r2SCAN predicts that the (001) facet of Cr₂P₅O₁₆ (#13) (outermost layer O, subsurface O and P) has an on-site magnetic moment μ of the outermost Cr atoms of 2.06 Bohr magnetons.
r²SCAN+U predicts that the (100) facet of BaMnO(BO₃) (#62) (outermost layer half a layer of O, subsurface B) has an on-site magnetic moment μ of the outermost Mn atoms of 3.22 Bohr magnetons.